Calculated properties

aqueous [TeO(C2O4)(OH)3]⁻ ion, octahedral, singlet, ligand bound by 2 carboxyl O; ligand, in any protonation state: oxalate / B3LYP-D4/C-PCM with 12 explicit outer waters / avg. d(Te–O_carboxyl) 2.106 Å / mean Te–oxo bond distance 1.857 Å / average Te–O(hydroxide) bond length 1.951 Å / hydrogen-bond number NHB (donor: solute, acceptor: outer waters) 3 / number of hydrogen bonds accepted from outer-sphere water molecules 6
an adlayer of atomic N on Si/Ti-terminated C54-TiSi2(131) (axes a < b < c), 1.11 nm² cell / r2SCAN+rVV10//rev-vdW-DF2 (remark: not checked against measurements) / ΔEf per adsorbate at 0.9 nm^-2 vs. N2(g), mean -1.74 eV / ΔEf per adsorbate at 3.6 nm^-2 vs. N2(g), mean -1.55 eV
Bi4 cluster on Ru(0001), lowest form found, unreacted with the surface / r2SCAN+rVV10 (remark: this method missed its lab check; a larger cell may hold a lower, longer shape) / −E_form per atom of the adsorbed cluster, relative to isolated adatoms (positive = stable) 0.05 eV / reaction energy for cluster(N) → cluster(N−1) + isolated adatom, all adsorbed 0.02 eV / mean adsorption energy per atom relative to free atoms (positive = exothermic) 4.35 eV / energy to split into supported clusters of 2 and 2 atoms 0.03 eV
interstitial H in amorphous In-Ga-Zn oxide (In:Ga:Zn = 10:1:1), Fermi level at the conduction band minimum, against ½H2 / HISS (remark: a learned potential made the glass; not checked against measurements) / standard deviation of the formation energy over sites, charge state +1 0.33 eV / site-to-site standard deviation of the defect formation energy (q = -1, hydride only for q = -1) 0.47 eV
hexagonal Zr5CdPb3 [P63/mcm], r2SCAN structure / r2SCAN + spin-orbit coupling + Boltzmann transport with a constant relaxation time (remark: the same calculation in r2SCAN missed its lab check on Hall coefficients for a constant mean free path; so anisotropic that a polycrystal's value can lie far from the mean) / low-field ordinary Hall constant at 295 K for a field applied along the a direction (positive if hole-like) -5.83 ×10⁻¹⁰ m³/C / RH (ordinary, B → 0, B ∥ c, T = 295 K, negative if electron-like) 12.2 ×10⁻¹⁰ m³/C / orientationally averaged weak-field ordinary Hall coefficient at 295 K 0.180 ×10⁻¹⁰ m³/C
hydroxylated wurtzite ZnO(0001), with 5.6 bridging OH per nm², C atom (in C2H3O2; bonded to 3 H and C) of reacted acetic acid (split into C2H3O2 (on Zn) and H (on O)), coverage 0.92 per nm² / r2SCAN ΔSCF on r2SCAN+rVV10 geometries (remark: not checked against measurements; the slab has an unscreened polarization field; other products may be lower) / C 1s binding energy minus that of C bonded to 3 H and C in gaseous AcOH -2.54 eV / initial-state C 1s CLS vs. C with 3 H and one C as nearest neighbors in AcOH vapor -1.27 eV / final-state contribution to the C 1s core-level shift relative to C bonded to 3 H and C in gas-phase AcOH -1.27 eV
gaseous V(OiPr)3, name: triisopropoxovanadium / binary-encounter-Bethe (BEB) theory on Hartree-Fock orbitals with an ωB97M-V threshold (remark: not checked against measurements; Hartree-Fock's electronic state may differ from DFT's) / total EI cross section (50 eV) 27.8 Å² / total EI cross section (70 eV) 30.4 Å² / total EI cross section (100 eV) 30.3 Å² / total EI cross section (200 eV) 24.9 Å² / total EI cross section (500 eV) 15.0 Å² / total EI cross section (1000 eV) 9.21 Å²
gas-phase reaction HfCl3(NEt2) → HfHCl3 + EtN=CHMe / transition-state theory on ωB97M-V//PBE0-D3(BJ) (remark: not checked against measurements; the saddle lies below the separated products) / common logarithm of the unimolecular rate coefficient in the high-pressure limit (s⁻¹), 200 °C -6.0 / common logarithm of the unimolecular rate coefficient in the high-pressure limit (s⁻¹), 300 °C -2.7 / common logarithm of the unimolecular rate coefficient in the high-pressure limit (s⁻¹), 400 °C -0.3
the reaction cyclo[CH2CH2CHCHCH2CHCHCH]* → cyclo[CH2CHCHCH2CHCHCHCH]* + H* on Cu(111) / rev-vdW-DF2 (remark: not checked against measurements) / ΔE of reaction with adsorbates at infinite separation 0.34 eV
the reaction CCCC* → 2 C2* on Si-terminated NiSi2(111) / harmonic transition-state theory on rev-vdW-DF2 (remark: this method missed its lab check on barriers; the surface itself rearranges) / lg(k_fwd/s⁻¹) at 200 °C 5.4 / lg(k_fwd/s⁻¹) at 300 °C 6.8 / lg(k_fwd/s⁻¹) at 400 °C 7.8 / base-10 logarithm of the per-site reverse rate constant in s⁻¹ at 300 °C and unit coverages 8.8
non-crystalline Si3N4 with areal densities of 4.3 F and 4.3 NH per square nanometre, reaction N-H* + HfCp(NMe2)3 → N-Hf(C5H5)(NMe2)2* + HNMe2 (HfCp(NMe2)3 = (cyclopentadienyl)tris(dimethylamido)hafnium), 1.16 nm² cell / r2SCAN+rVV10 (remark: its edge-sharing tetrahedra may be unusually reactive; one patch of a glass that a learned potential made; other bonds change too; the slab has a lower form) / bond distance of the new Hf-N bond in the final state 1.97 Å
defective CaTiO3 in the perovskite structure with 1 O vacancy and 2 Ti-site Al per 8 f.u., lowest arrangement found, stress-free, space group P1, pseudocubic axes a ≤ b ≤ c / r2SCAN+rVV10 (remark: this method missed its lab check; the cell is polar, so this may be a frozen ferroelectric's response) / wavenumber of the soft transverse optical phonon polarised along a 221 cm-1 / soft-mode wavenumber along b 139 cm-1 / soft-mode frequency along the c axis 50 cm-1 / fraction of the a-axis ionic permittivity due to the soft mode 0.09 / soft-mode share of the b-axis lattice permittivity 0.16 / fraction of the c-axis ionic permittivity due to the soft mode 0.56